| crystal | system | method | remark | base-10 logarithm of the reaction probability per incident gas molecule at 300 °C, if not blocked by the layer |
|---|---|---|---|---|
| reaction Mo((CH3)3CN)2(N(CH3)2)2* → Mo((CH3)3CN)2(N(CH3)2)* + N(CH3)2* on Mo(110) precovered with 9.1 NH per nm² | surface cell area 1.75 nm² | harmonic transition-state theory on rev-vdW-DF2 | this method missed its lab check on clean surfaces' barriers; the layer rearranges into a higher form than its reference, and a lower one may exist; may be too fast, as any rise to the separated fragments isn't counted | -11.4 |